Calculated properties

- orthorhombic Sr2Al3 in Fdd2: HSE06 hybrid DFT density of electronic states g(E) within roughly 0.2 eV on either side of the Fermi level 0.478 states/eV per atom
- cubic ScAlRu2 in Fm-3m: RPA@r²SCAN ScRu–AlRu mixing energy (Pm-3m endmembers as reference) 51.26 meV/atom